Computed values

compound & case & functional & Te partial atomic charge (IAO) [e] & Knizia IAO charge on the glycinate ligand [e] & mean IAO charge of the hydroxo ligands [e] & oxo ligand charge (IAO) [e] & intrinsic atomic orbital (IAO) charge of the most positive hydrogen [e] \\
\hline
aqueous [TeO(C$_2$H$_5$NO$_2$)(OH)$_2$] complex & seesaw, singlet, ligand bound by 1 carboxyl O, protonated at amine N; ligand, in any protonation state: glycinate & ωB97M-V/SMD//B3LYP-D4 with no outer waters & 2.06 & 0.02 & -0.50 & -1.07 & 0.406 \\